Simulation summary

NbTa$_{3}$C$_{2}$Se$_{4}$ [Cm] was studied in r²SCAN+D3(BJ)+SOC (remark: doubtful: it includes the strain energy of another functional's geometry), where its ΔE$_{mix}$ vs. R$\bar{3}$m Nb$_{2}$CSe$_{2}$ and R$\bar{3}$m Ta$_{2}$CSe$_{2}$ equals -2.552 meV per atom.